Task: estimate the ωB97X-D3(BJ) result for the gas-phase reaction RuO4 + Si(OH)3(Si(OH)3) → RuO2(OSi(OH)3)2 (second reactant: a molecular model of an oxygen vacancy, which is an Si-Si bond; surface modeled: silica).
Answer: Hirshfeld (stockholder) charge of ruthenium in the product 0.93 e and Hirshfeld atomic charge of the silicon at the reaction centre in the product 0.55 e

Task: estimate the ωB97X-V result for the gas-phase reaction RuO4 + HOSiH2OSiH2OH → RuO3(OSiH2OSiH2OH)(OH) (second reactant: a molecular model of a pair of neighbouring silanols; surface modeled: silica) (remark: the new group bends back onto the metal, which a surface may not allow; a species has a lower, rearranged form).
Answer: Hirshfeld (stockholder) charge of ruthenium in the product 1.06 e

Q: What does ωB97X-D3(BJ) give for the gas-phase reaction RuO4 + cyclo[NHSiH2NHSiH2] → RuO3(cyclo[NSiH2NHSiH2])(OH) (second reactant: a molecular model of a silazane ring of two Si; surface modeled: silicon nitride) (remark: a species has a lower, rearranged form)?
A: The Hirshfeld (stockholder) charge of ruthenium in the product is 1.02 e.

Q: What does ωB97X-D3(BJ) give for the gas-phase reaction Ru(chd)(CO)2 + Si(NH2)(OSiH3)3 → RuH(NHSi(OSiH3)3)(chd)(CO)2 (second reactant: a molecular model of an amino group on oxide; surface modeled: silicon oxynitride; chd: 1,3-cyclohexadiene) (remark: a species has a lower, rearranged form; the path may end in a higher isomer of the product)?
A: The Hirshfeld (stockholder) charge of ruthenium in the product is 0.37 e.

Task: estimate the ωB97X-D3(BJ) result for the gas-phase oxidative addition of CH₄ to Ru(CO)₃ to form RuH(CH₃)(CO)₃.
Answer: Hirshfeld (stockholder) charge of ruthenium in the product 0.28 e

Task: estimate the ωB97X-D3(BJ) result for the gas-phase reaction between RuO₄ and H₂O yielding the addition product RuO₃(OH)₂ (remark: a species has a lower, rearranged form).
Answer: Hirshfeld (stockholder) charge of ruthenium in the product 1.05 e

Task: estimate the ωB97X-D3(BJ) result for the gas-phase oxidative addition Ru(acac)2(CO) + NH3 → RuH(acac)2(NH2)(CO) (acac: acetylacetonate) (remark: a species has a lower, rearranged form; the path may end in a higher isomer of the product).
Answer: Hirshfeld (stockholder) charge of ruthenium in the product 0.55 e

Task: estimate the ωB97X-D3(BJ) result for the gas-phase reaction Ru(C6H6) + Si(OH)(NH2)3 → RuH(OSi(NH2)3)(C6H6) (second reactant: a molecular model of a silanol on nitride; surface modeled: silicon nitride).
Answer: Hirshfeld (stockholder) charge of ruthenium in the product 0.40 e

Q: What does ωB97X-D3(BJ) give for the gas-phase oxidative addition of CH₃CH₂I to Ru(CO)₄ to form Ru(C₂H₅)I(CO)₄?
A: The Hirshfeld (stockholder) charge of ruthenium in the product is 0.27 e.

Q: What does ωB97X-D3(BJ) give for the oxidative addition reaction [Ru(tmm)(CO)₂] + SiH₂Cl₂ → [RuH(SiHCl₂)(tmm)(CO)₂] in the gas phase (tmm: trimethylenemethane) (remark: a species has a lower, rearranged form; the bond is only partly broken in the product)?
A: The Hirshfeld (stockholder) charge of ruthenium in the product is 0.28 e.

Task: estimate the ωB97X-D3(BJ) result for the gas-phase oxidative addition Ru(tmm)(CO)2 + CH3CH2I → Ru(C2H5)(tmm)I(CO)2 (tmm: trimethylenemethane) (remark: a species has a lower, rearranged form).
Answer: Hirshfeld (stockholder) charge of ruthenium in the product 0.34 e

Task: estimate the ωB97X-D3(BJ) result for the gas-phase reaction Ru(C2H5)Cp(CO) + C6H5OH → RuH(OC6H5)(C2H5)Cp(CO) (second reactant: a molecular model of a phenolic hydroxyl; surface modeled: an oxidised carbon mask, or a resist) (remark: a species has a lower, rearranged form).
Answer: Hirshfeld (stockholder) charge of ruthenium in the product 0.44 e

Q: What does ωB97X-D3(BJ) give for the gas-phase oxidative addition Ru(PhEt) + H2O → RuH(PhEt)(OH) (PhEt: ethylbenzene)?
A: The Hirshfeld (stockholder) charge of ruthenium in the product is 0.34 e.

Q: What does ωB97X-D3(BJ) give for the gas-phase reaction Ru(chd)(CO)2 + Si(CH3)(OSiH3)3 → Ru(Si(OSiH3)3)(CH3)(chd)(CO)2 (second reactant: a molecular model of a methyl; surface modeled: a low-k organosilicate; chd: 1,3-cyclohexadiene)?
A: The Hirshfeld (stockholder) charge of ruthenium in the product is 0.28 e.

Q: What does ωB97X-D3(BJ) give for the gas-phase oxidative addition Ru(CH3)Cp(CO) + SiH4 → RuH(SiH3)(CH3)Cp(CO) (remark: the bond is only partly broken in the product)?
A: The Hirshfeld (stockholder) charge of ruthenium in the product is 0.31 e.

Task: estimate the ωB97X-D3(BJ) result for the gas-phase reaction RuO4 + SiH3OH → RuO3(OSiH3)(OH) (second reactant: a molecular model of a lone silanol, in its smallest model; surface modeled: silica) (remark: a species has a lower, rearranged form).
Answer: Hirshfeld (stockholder) charge of ruthenium in the product 1.06 e

Task: estimate the ωB97X-D3(BJ) result for the gas-phase reaction Ru(chd)(CO)2 + HOSiH2OSiH2OH → RuH(OSiH2OSiH2OH)(chd)(CO)2 (second reactant: a molecular model of a pair of neighbouring silanols; surface modeled: silica; chd: 1,3-cyclohexadiene) (remark: the new group bends back onto the metal, which a surface may not allow).
Answer: Hirshfeld (stockholder) charge of ruthenium in the product 0.35 e

Task: estimate the ωB97X-V result for the gas-phase reaction between RuOF₄ and H₂ yielding the addition product RuH(OH)F₄ (remark: spin-contaminated; a species has a lower, rearranged form).
Answer: Hirshfeld (stockholder) charge of ruthenium in the product 0.81 e

Task: estimate the ωB97X-D3(BJ) result for the gas-phase reaction Ru(cymene) + Si(OH)(NH2)3 → RuH(OSi(NH2)3)(cymene) (second reactant: a molecular model of a silanol on nitride; surface modeled: silicon nitride; cymene: p-cymene).
Answer: Hirshfeld (stockholder) charge of ruthenium in the product 0.39 e

Q: What does ωB97X-D3(BJ) give for the gas-phase reaction Ru(chd)(CO)2 + SiH3NHSiH3 → RuH(N(SiH3)2)(chd)(CO)2 (second reactant: a molecular model of an imide bridge; surface modeled: silicon nitride; chd: 1,3-cyclohexadiene) (remark: the new group bends back onto the metal, which a surface may not allow; a species has a lower, rearranged form)?
A: The Hirshfeld (stockholder) charge of ruthenium in the product is 0.30 e.

Task: estimate the ωB97X-D3(BJ) result for the gas-phase reaction RuO4 + SiF(OSiH3)3 → RuO3(OSi(OSiH3)3)F (second reactant: a molecular model of a fluoride; surface modeled: silica) (remark: a species has a lower, rearranged form).
Answer: Hirshfeld (stockholder) charge of ruthenium in the product 1.08 e and Hirshfeld atomic charge of the silicon at the reaction centre in the product 0.59 e

Task: estimate the ωB97X-D3(BJ) result for the gas-phase oxidative addition Ru(PhEt) + HCl → RuH(PhEt)Cl (PhEt: ethylbenzene).
Answer: Hirshfeld (stockholder) charge of ruthenium in the product 0.32 e

Task: estimate the ωB97X-D3(BJ) result for the gas-phase oxidative addition Ru(cymene) + HCl → RuH(cymene)Cl (cymene: p-cymene).
Answer: Hirshfeld (stockholder) charge of ruthenium in the product 0.31 e

Q: What does ωB97X-D3(BJ) give for the gas-phase oxidative addition Ru(PhEt) + SiH2Cl2 → Ru(SiH2Cl)(PhEt)Cl (PhEt: ethylbenzene)?
A: The Hirshfeld (stockholder) charge of ruthenium in the product is 0.25 e.

Task: estimate the ωB97X-D3(BJ) result for the gas-phase oxidative addition Ru(C2H5)Cp(CO) + SiH4 → RuH(C2H5)(SiH3)Cp(CO) (remark: the bond is only partly broken in the product).
Answer: Hirshfeld (stockholder) charge of ruthenium in the product 0.31 e

Q: What does ωB97X-D3(BJ) give for the gas-phase reaction between RuOF₄ and CH₃OH yielding the addition product Ru(CH₃O)(OH)F₄ (remark: spin-contaminated)?
A: The Hirshfeld (stockholder) charge of ruthenium in the product is 0.89 e.

Task: estimate the ωB97X-D3(BJ) result for the gas-phase reaction between RuCl₂(CO)₃ and SiH₂ yielding the insertion product Ru(SiH₂Cl)Cl(CO)₃.
Answer: Hirshfeld (stockholder) charge of ruthenium in the product 0.23 e and Hirshfeld (stockholder) charge of silicon in the product 0.19 e

Task: estimate the ωB97X-V result for the gas-phase reaction between RuOF₄ and BH₃ yielding the addition product RuH(BH₂O)F₄ (remark: spin-contaminated; a species has a lower, rearranged form).
Answer: Hirshfeld (stockholder) charge of ruthenium in the product 0.82 e and Hirshfeld (stockholder) charge of boron in the product 0.25 e

Q: What does ωB97X-D3(BJ) give for the gas-phase oxidative addition of CH₃OH to Ru(CO)₃ to form RuH(CH₃O)(CO)₃?
A: The Hirshfeld (stockholder) charge of ruthenium in the product is 0.30 e.

Q: What does ωB97X-D3(BJ) give for the gas-phase reaction Ru(C2H5)Cp(CO) + Si(OH)(CH3)(OSiH3)2 → RuH(OSi(CH3)(OSiH3)2)(C2H5)Cp(CO) (second reactant: a molecular model of a silanol beside a methyl; surface modeled: a low-k organosilicate) (remark: a species has a lower, rearranged form)?
A: The Hirshfeld (stockholder) charge of ruthenium in the product is 0.45 e.

Q: What does ωB97X-D3(BJ) give for the gas-phase oxidative addition Ru(PhEt) + CH3OH → RuH(CH3O)(PhEt) (PhEt: ethylbenzene)?
A: The Hirshfeld (stockholder) charge of ruthenium in the product is 0.35 e.